{"formula": "K₂ClF", "sg": "P4/mmm, #123", "xc": "PET-OMAD-S (machine-learned potential)", "remark": "doubtful: the cell and its end members may not have kept one structure", "energy of mixing from KCl and KF in the Fm-3m structure [meV/atom]": 99.44}
{"formula": "K₄Cl₃F", "sg": "Pm-3m, #221", "xc": "PET-OMAD-S (machine-learned potential)", "remark": "doubtful: the cell and its end members may not have kept one structure", "energy of mixing from KCl and KF in the Fm-3m structure [meV/atom]": 62.11}